DFT results

DFT (PBEsol) gives tetragonal Co₂Pt₂NiAl (space group P4mm) a bulk modulus of 224 GPa. PET-OMat-S (machine-learned potential) predicts that tetragonal Ba₂SrCaBi₂ (space group P4̄m2) has a bulk modulus of 22 GPa. PET-MAD-S 1.6 (machine-learned potential) predicts that trigonal Y₃Zn₂Ga (space group P3̄m1) has a bulk modulus of 63 GPa. DFT (PBEsol) predicts that tetragonal Ti₄Co₅Cu (space group P4/mmm) has a bulk modulus of 197 GPa. DFT (PBEsol) gives Tl2Cu2SnSe4 (space group Fmm2) a bulk modulus of 37 GPa. DFT (PBEsol) gives cubic CaYIr (space group F4̄3m) a bulk modulus of 71 GPa. DFT (PBEsol) gives rhombohedral Ca₄RhAu₃ (space group R3̄m) a bulk modulus of 61 GPa. DFT (PBEsol) gives tetragonal IrRhGe₄ (space group I4₁/amd) a bulk modulus of 148 GPa. DFT (PBEsol) predicts that orthorhombic MnAu₅Cu₆ (space group Immm) has a bulk modulus of 165 GPa. MACE-MPA-0 (machine-learned potential) gives cubic HfZrMoIr (space group F4̄3m) a bulk modulus of 218 GPa. PET-OMAD-S (machine-learned potential) gives Y8PtP3Te4 (space group R-3m) a bulk modulus of 73 GPa. EAM (force field) gives tetragonal Co₄Pt₃Pd₂Ni (space group P4/mmm) a bulk modulus of 211 GPa. DFT (PBEsol) gives monoclinic Ru₃Pt₂Ag (space group Cm) a bulk modulus of 266 GPa. DFT (r2SCAN) gives monoclinic Be₂Ge₂PSb₃ (space group C2) a bulk modulus of 65 GPa. EAM (force field) gives monoclinic Au₃Cu₇ (space group C2/m) a bulk modulus of 209 GPa. MACE-MPA-0 (machine-learned potential) gives monoclinic Ac₂Cu₂O₅ (space group C2/m) a bulk modulus of 105 GPa.